Si: the Si(001) surface with 2 Sn and 1 H added, structure 9cb0a8 was studied in r2SCAN, where its energy from the start equals -0.40 eV.

HfO2: polar orthorhombic HfO2 with 1 N, 1 Y and 1 H added, and 1 Hf and 1 O removed, in charge state −1, structure 5e8406 was studied in r2SCAN, where its energy from the start equals -1.16 eV.